{"formula": "substitutional F on the O site in amorphous Ga-Zn-O (Ga:Zn = 5:1)", "case": "at an O site originally bonded to Ga at 1.81 Å, Ga at 1.92 Å, Zn at 2.02 Å", "xc": "DFT-r2SCAN", "remark": "a learned potential made the glass; not checked against measurements; one site in one model", "energy change on filling the oxygen vacancy from ½F2 (charge 0 before and +1 after, Fermi level at the conduction band edge, negative if favourable) [eV]": -4.24, "energy change on filling the oxygen vacancy from ½F2 (charge +2 before and +1 after, Fermi level at the conduction band edge, negative if favourable) [eV]": -5.03}